First-principles data

TbCd$_{3}$ (No. 63) was studied in DFT (PBE), where its theoretical density equals 8.59 g/cm³, its energy relative to competing phases equals -36 meV/atom and its DOS at the Fermi level equals 0.56 per eV per atom.

Within r2SCAN+rVV10, CsCu$_{2}$IBr$_{2}$ (No. 63) is found to have a theoretical density of 5.07 g/cm³, an energy relative to competing phases of -4 meV/atom and a cohesive energy of 3.12 eV per atom.

Within r2SCAN+rVV10, KTcF$_{6}$ (No. 132) is found to have a theoretical density of 3.32 g/cm³, an energy relative to competing phases of 16 meV/atom and a cohesive energy of 4.22 eV per atom.

Within r2SCAN+rVV10, Bi$_{2}$GaAlO$_{6}$ (No. 8) is found to have a theoretical density of 8.25 g/cm³ and a cohesive energy of 4.90 eV per atom.

RbCr$_{3}$As$_{3}$ (No. 11) was studied in r2SCAN+rVV10, where its theoretical density equals 4.81 g/cm³, its energy relative to competing phases equals 135 meV/atom, its cohesive energy equals 3.33 eV per atom and its DOS at the Fermi level equals 0.31 per eV per atom.

Within DFT (r2SCAN), NiTcO$_{3}$ (No. 161) is found to have a theoretical density of 6.57 g/cm³, an energy relative to competing phases of 22 meV/atom and a cohesive energy of 5.33 eV per atom.

K$_{4}$Li$_{3}$As$_{7}$Te$_{7}$O$_{42}$ (No. 143) was studied in r2SCAN+rVV10, where its theoretical density equals 4.32 g/cm³ and its cohesive energy equals 4.07 eV per atom.

Within DFT (PBEsol), NpPd$_{2}$Ge$_{2}$ (No. 129) is found to have a theoretical density of 11.00 g/cm³ and a DOS at the Fermi level of 1.61 per eV per atom.

Within DFT (r2SCAN), rubidium trichlorostannate (No. 186) (nonmagnetic calculation) is found to have a theoretical density of 1.94 g/cm³ and a cohesive energy of 3.15 eV per atom.

bismuth chromite (No. 227) was studied in r2SCAN+U, where its theoretical density equals 8.27 g/cm³, its energy relative to competing phases equals 187 meV/atom and its DOS at the Fermi level equals 0.41 per eV per atom. Experiment gives BiCrO3 (perovskite, C2/c) a density of 8.715 g/cm³ (from unit-cell volume).

CoCrF$_{6}$ (No. 14) was studied in r2SCAN+U, where its theoretical density equals 3.96 g/cm³ and its energy relative to competing phases equals -1 meV/atom.

Mn$_{2}$GeRuO$_{6}$ (No. 146) was studied in r2SCAN+U, where its theoretical density equals 5.87 g/cm³ and its energy relative to competing phases equals 30 meV/atom.

Mg$_{3}$Nb$_{6}$O$_{11}$ (No. 164) was studied in DFT (r2SCAN), where its theoretical density equals 5.66 g/cm³ and its cohesive energy equals 6.43 eV per atom.

Ba3UN4 (Fmm2) was studied in r2SCAN+rVV10, where its theoretical density equals 7.15 g/cm³, its energy relative to competing phases equals -30 meV/atom and its cohesive energy equals 5.14 eV per atom.

YCuP$_{2}$ (No. 129) was studied in DFT (r2SCAN), where its theoretical density equals 5.28 g/cm³, its energy relative to competing phases equals 29 meV/atom, its cohesive energy equals 4.68 eV per atom and its DOS at the Fermi level equals 0.22 per eV per atom.

Within DFT (r2SCAN), Li$_{4}$OsO$_{5}$ (No. 87) is found to have a theoretical density of 5.78 g/cm³, an energy relative to competing phases of 17 meV/atom and a cohesive energy of 4.68 eV per atom.

Within DFT (r2SCAN), TbThN$_{2}$F (No. 156) is found to have a theoretical density of 9.28 g/cm³ and an energy relative to competing phases of 139 meV/atom.

Within DFT (r2SCAN), LaAuAl (No. 62) is found to have a theoretical density of 8.67 g/cm³, an energy relative to competing phases of 23 meV/atom, a cohesive energy of 4.44 eV per atom and a DOS at the Fermi level of 0.81 per eV per atom.

MnCr2O8 (P-1) was studied in r2SCAN+U, where its theoretical density equals 3.19 g/cm³ and its energy relative to competing phases equals 52 meV/atom.

Rb$_{3}$N$_{2}$Br$_{9}$ (No. 123) was studied in DFT (r2SCAN), where its theoretical density equals 2.82 g/cm³, its energy relative to competing phases equals 63 meV/atom and its cohesive energy equals 2.55 eV per atom.

Li$_{2}$SmTl$_{4}$ (No. 51) was studied in DFT (r2SCAN), where its theoretical density equals 9.77 g/cm³ and its DOS at the Fermi level equals 0.429 per eV per atom.

Sc2Hf2ZrPt5 (Cmcm) was studied in DFT (r2SCAN), where its theoretical density equals 13.42 g/cm³, its energy relative to competing phases equals 17 meV/atom, its cohesive energy equals 6.73 eV per atom and its DOS at the Fermi level equals 0.60 per eV per atom.

Within r2SCAN+U, La$_{2}$CoTiO$_{6}$ (No. 12) is found to have a theoretical density of 6.49 g/cm³ and an energy relative to competing phases of 8 meV/atom.

CoTiSb$_{2}$O$_{6}$ (No. 122) was studied in r2SCAN+U, where its theoretical density equals 4.78 g/cm³ and its energy relative to competing phases equals 73 meV/atom.